Task: estimate the PET-MAD-S 1.6 (machine-learned potential) result for PbCd4S5 (Imm2).
Answer: lowest ω_opt(Γ) (< 0 if imaginary) 23.55 cm-1

Task: estimate the PET-OMat-S (machine-learned potential) result for ordered NbW0.5Mo0.5 (P4/mmm).
Answer: lowest ω_opt(Γ) (< 0 if imaginary) 121.8 cm-1

Q: What does DFT-r2SCAN give for LaNi2Ga (P63/mmc)?
A: The lowest ω_opt(Γ) (< 0 if imaginary) is 46.31 cm-1.

Task: estimate the DFT-PBEsol result for BiSbO4 (I4_1/amd).
Answer: lowest ω_opt(Γ) (< 0 if imaginary) 28.46 cm-1, ε_∞ (isotropic average) 5.641, zero-frequency electronic refractive index (directional average) 2.375 and optical birefringence (extraordinary minus ordinary) 0.106